We ran PBEsol on rescaled r2SCAN geometries (VASP) on substitutional Li on the Al site at the (111) intrinsic stacking fault in Al in Fm-3m (remark: not checked against measurements) and found that its segregation energy (on the site nearest the fault plane, negative if bound) is 0.001 eV.
We ran PBEsol on r2SCAN geometries on Co on Ru's site at the antiphase boundary on (110) in RuAl in Pm-3m (with a shift of 1/2[1-11], after sliding sideways from the ideal structure) (remark: not checked against measurements; the guest's magnetic state differs between sites; this method finds another magnetic state) and found that its segregation energy (on the site nearest the fault plane, negative if bound) is 0.250 eV and its segregation energy (on the lowest site near the fault, negative if bound) is -0.020 eV.
When Mg_Ga at the PSF on the (11-20) plane in Ga1 N1 in P63mc (R = 1/2[1-101], q = -1) is calculated with PBEsol on r2SCAN geometries (remark: not checked against measurements), the segregation energy (on the site nearest the fault plane, negative if bound) is -0.136 eV.
When cadmium on a tungsten site at a coherent twin boundary (CTB) on (112) in W in Im-3m is calculated with PBEsol on r2SCAN geometries (remark: not checked against measurements), the segregation energy (on the site nearest the fault plane, negative if bound) is -0.139 eV and the segregation energy (on the lowest site near the fault, negative if bound) is -0.394 eV.
We ran RPBE on r2SCAN geometries on gallium on a ruthenium site at an I2-type (0001) stacking fault in Ru in P63/mmc (remark: not checked against measurements; the reference site may not be converged) and found that its segregation energy (on the site nearest the fault plane, negative if bound) is -0.465 eV.
When F on O's site at the I1 stacking fault on (0001) in ZnO in P63mc (charge +1) is calculated with r²SCAN (remark: not checked against measurements), the segregation energy (on the site nearest the fault plane, negative if bound, from the side of the polar fault on which the guest's energy is lower) is 0.064 eV and the segregation energy (on the lowest site near the fault, negative if bound, from the side of the polar fault on which the guest's energy is lower) is -0.001 eV.
When substitutional I at the Mo site 3.1 Å below the Si-terminated (112) surface of tetragonal MoSi2 is calculated with rev-vdW-DF2 (remark: this method missed its lab check on pure metals; metastable, as a structure with a displaced host atom lies over 1 eV lower; reference state: metastable, as a structure with a displaced host atom lies lower), the segregation energy (from the like site 5.0 Å deep, negative if this site is favored) is -0.97 eV.
We ran PBEsol on rescaled r2SCAN geometries (VASP) on interstitial He atom at a coherent twin interface on the (111) plane of As1 Ga1 in F-43m (rotation twin, q = 0) (remark: not checked against measurements) and found that its segregation energy (on the lowest site in the fault, negative if bound) is -0.176 eV.
We ran PBEsol on rescaled r2SCAN geometries (VASP) on Al on Si's site at the intrinsic stacking fault on (111) in Si in Fd-3m (charge 0, with its carrier, as in a heavily doped crystal) (remark: not checked against measurements) and found that its segregation energy (on the site nearest the fault plane, negative if bound) is -0.126 eV.
When substitutional P on the C site at the (111) intrinsic stacking fault in C1 Si1 in F-43m (charge state +1) is calculated with r2SCAN (VASP) (remark: not checked against measurements; uncertain by about 0.01 eV from the potential step across the fault), the segregation energy (on the site nearest the fault plane, negative if bound, from the side of the polar fault on which the guest's energy is lower) is 0.151 eV and the segregation energy (on the lowest site near the fault, negative if bound, from the side of the polar fault on which the guest's energy is lower) is -0.034 eV.
When V replacing Ag at the coherent twin interface with (111) twin plane in Ag in Fm-3m is calculated with r²SCAN (remark: not checked against measurements), the segregation energy (on the site nearest the fault plane, negative if bound) is 0.016 eV and the segregation energy (on the lowest site near the fault, negative if bound) is 0.008 eV.
We ran r²SCAN on substitutional Te on the Cu site at the (111) intrinsic stacking fault in Cu in Fm-3m (remark: not checked against measurements) and found that its segregation energy (on the site nearest the fault plane, negative if bound) is -0.162 eV.
We ran RPBE on r2SCAN geometries on F on N's site at the top of the slip by 1/2[1-10] on (110) in TiN in Fm-3m (remark: not checked against measurements; the reference site may not be converged) and found that its segregation energy (on the site nearest the fault plane, negative if bound) is -0.560 eV.
When Sc on Hf's site at the I2 stacking fault on (0001) in Hf in P63/mmc is calculated with r²SCAN (remark: not checked against measurements), the segregation energy (on the site nearest the fault plane, negative if bound) is 0.116 eV and the segregation energy (on the lowest site near the fault, negative if bound) is 0.034 eV.
We ran RPBE on rescaled rev-vdW-DF2 geometries on Zn in place of one Si atom 2.1 Å below the Sc-terminated ScSi(010) surface (axes c < a < b) (remark: the same calculation in rev-vdW-DF2 missed its lab check on pure metals; run without spin, though it may be magnetic; reference state: run without spin, though it may be magnetic) and found that its segregation energy (from the like site 5.4 Å deep, negative if this site is favored) is -0.14 eV.
We ran r2SCAN+rVV10 on rescaled rev-vdW-DF2 geometries on substitutional As at the Nb site 3.3 Å below the Si-terminated NbSi2(10-12) surface (remark: the same calculation in rev-vdW-DF2 missed its lab check on pure metals; metastable, as a structure with a displaced host atom lies lower; reference state: metastable, as a structure with a displaced host atom lies lower) and found that its segregation energy (from the like site 4.1 Å deep, negative if this site is favored) is -0.32 eV.
We ran r2SCAN+rVV10 on rescaled rev-vdW-DF2 geometries on O substituting for one Ni atom at a depth of 0.3 Å in Ni/Si-terminated NiSi(111) (axis convention b < a < c, O relaxes away from the substitutional site) (remark: the same calculation in rev-vdW-DF2 missed its lab check on pure metals; reference state: a whole plane shifted sideways, so it may depend on the slab's size) and found that its segregation energy (from the like site 4.0 Å deep, negative if this site is favored) is -1.89 eV.
We ran PBEsol on rescaled r2SCAN geometries (VASP) on aluminum on a scandium site at a coherent twin boundary (CTB) on (111) in Al3 Sc1 in Pm-3m (twin and matrix are mirror images) (remark: not checked against measurements) and found that its segregation energy (on the site nearest the fault plane, negative if bound) is -0.118 eV.
When Zn in place of one Si atom 3.0 Å below the Co/Si-terminated CoSi(100) surface is calculated with RPBE on rescaled rev-vdW-DF2 geometries (remark: the same calculation in rev-vdW-DF2 missed its lab check on pure metals), the segregation energy (from the like site 4.4 Å deep, negative if this site is favored) is 0.02 eV.
When substitutional Nb on the W site at a stacking fault on the (110) plane in Si2 W1 in I4/mmm (fault vector 1/4[1-11]) is calculated with RPBE on r2SCAN geometries (remark: not checked against measurements), the segregation energy (on the site nearest the fault plane, negative if bound) is -0.091 eV and the segregation energy (on the lowest site near the fault, negative if bound) is -0.129 eV.
We ran HSE06 on r2SCAN geometries (VASP) on the N vacancy at the intrinsic stacking fault on (111) in AlN in F-43m (charge +1) (remark: not checked against measurements; uncertain by about 0.02 eV from the potential step across the fault) and found that its segregation energy (on the site nearest the fault plane, negative if bound, from the side of the polar fault on which the guest's energy is lower) is 0.340 eV and its segregation energy (on the lowest site near the fault, negative if bound, from the side of the polar fault on which the guest's energy is lower) is 0.004 eV.
We ran RPBE on r2SCAN geometries on Y on Mo's site at the top of the slip by 1/2[1-11] on (110) in Mo in Im-3m (remark: not checked against measurements) and found that its segregation energy (on the site nearest the fault plane, negative if bound) is -0.662 eV.
When germanium on a zirconium site at an I2-type (0001) stacking fault in Zr in P63/mmc is calculated with RPBE on r2SCAN geometries (remark: not checked against measurements), the segregation energy (on the site nearest the fault plane, negative if bound) is -0.330 eV.
We ran PBEsol on r2SCAN geometries on substitutional Co on the Cd site at the (111) intrinsic stacking fault in Cd1 Te1 in F-43m (charge state 0) (remark: not checked against measurements) and found that its segregation energy (on the site nearest the fault plane, negative if bound) is 0.031 eV and its segregation energy (on the lowest site near the fault, negative if bound) is 0.004 eV.
When Ga substituting for Al at the (110) antiphase boundary in Al1 As1 in F-43m (after in-plane rigid-body translation from the ideal configuration, in the 0 charge state) is calculated with r²SCAN (remark: not checked against measurements), the segregation energy (on the site nearest the fault plane, negative if bound) is -0.387 eV.
When Mn substituting for Al at the (110) antiphase boundary in Al1 Ni1 in Pm-3m (displacement vector 1/2[1-11], after lateral displacement from the ideal structure) is calculated with r²SCAN (remark: not checked against measurements), the segregation energy (on the site nearest the fault plane, negative if bound) is -0.073 eV.
When carbon on a boron site at a coherent twin boundary (CTB) on (111) in B1 N1 in F-43m (rotation twin, q = +1) is calculated with r²SCAN (remark: not checked against measurements), the segregation energy (on the site nearest the fault plane, negative if bound, from the side of the polar fault on which the guest's energy is lower) is 0.075 eV and the segregation energy (on the lowest site near the fault, negative if bound, from the side of the polar fault on which the guest's energy is lower) is -0.021 eV.
When substitutional V on the Ir site at the maximum of the generalized stacking fault energy (GSFE) curve for 1/6[11-2] slip on the (111) plane in Ir in Fm-3m is calculated with r²SCAN (remark: not checked against measurements), the segregation energy (on the site nearest the fault plane, negative if bound) is 0.098 eV, the segregation energy (on the lowest site near the fault, negative if bound) is -0.163 eV and the change in the fault energy per 1% of sites (estimated for a dilute random solution) is -2.3 mJ/m².
When aluminum on a niobium site at a coherent twin boundary (CTB) on (112) in Nb in Im-3m (translated along the interface relative to the ideal geometry) is calculated with RPBE on r2SCAN geometries (remark: not checked against measurements; the reference site may not be converged), the segregation energy (on the site nearest the fault plane, negative if bound) is -0.097 eV.
We ran PBEsol on rescaled r2SCAN geometries (VASP) on substitutional Ge on the In site at the (111) intrinsic stacking fault in In1 P1 in F-43m (charge state +1) (remark: not checked against measurements; uncertain by about 0.005 eV from the potential step across the fault) and found that its segregation energy (on the site nearest the fault plane, negative if bound, from the side of the polar fault on which the guest's energy is lower) is 0.029 eV and its segregation energy (on the lowest site near the fault, negative if bound, from the side of the polar fault on which the guest's energy is lower) is -0.001 eV.
We ran r²SCAN on Mo substituting for Al at the (110) antiphase boundary in Al1 Rh1 in Pm-3m (displacement vector 1/2[1-11], after lateral displacement from the ideal structure) (remark: not checked against measurements; the guest's magnetic state differs between sites) and found that its segregation energy (on the site nearest the fault plane, negative if bound) is -1.081 eV.
We ran r²SCAN on Li in an interstitial site at the intrinsic (111) stacking fault in Se1 Zn1 in F-43m (charge state +1) (remark: not checked against measurements) and found that its segregation energy (on the lowest site in the fault, negative if bound, from the side of the polar fault on which the guest's energy is lower) is 0.010 eV and its segregation energy (on the lowest site near the fault, negative if bound, from the side of the polar fault on which the guest's energy is lower) is 0.005 eV.